Calculated properties

Calculations on Au6 Fe2 Ni1 in C2/m with WC yield a density of states within about 0.2 eV of the Fermi level of 0.760 states/eV per atom, a spin polarisation near the Fermi level of -59.39 % and a largest spin moment on one atom of 3.083 μB.
Calculations on Al3 Cu1 Rh4 in R-3m with SG4 yield a density of states within about 0.2 eV of the Fermi level of 0.373 states/eV per atom.
With TM, we obtain for Se6 Ta3 W1 in R3 (remark: doubtful: the average over energy may be far from the value at the Fermi level itself, and can even change the other way) a density of states within about 0.2 eV of the Fermi level of 0.604 states/eV per atom.
Calculations on LuAuP2 in P4/nmm with r²SCAN yield a density of states within about 0.2 eV of the Fermi level of 0.320 states/eV per atom.
With LDA, we obtain for N3 V1 Zr2 in Immm (uniaxially strained by +1% along [100], zero transverse strain) a density of states within about 0.2 eV of the Fermi level of 0.541 states/eV per atom, a spin polarisation near the Fermi level of 29.90 % and a largest spin moment on one atom of 1.258 μB.
With WC, we obtain for Mn2FePd6 in Fmmm (remark: not the ground state) a density of states within about 0.2 eV of the Fermi level of 0.845 states/eV per atom, a spin polarisation near the Fermi level of -28.18 % and a largest spin moment on one atom of 3.631 μB.
With PBEsol, we obtain for NaSn2As2 in R-3m (-1.5% uniaxial strain along [1-100]) a density of states within about 0.2 eV of the Fermi level of 0.320 states/eV per atom, an energy relative to the unstrained cell of 1.228 meV/atom and a uniaxial stress, positive in tension of -1.024 GPa.
With WC, we obtain for Fe1 Ti2 in I4/mmm (biaxially strained by +1.5% in the (110) plane) a density of states within about 0.2 eV of the Fermi level of 1.268 states/eV per atom and a mean Fermi velocity of 2.295 10⁵ m/s.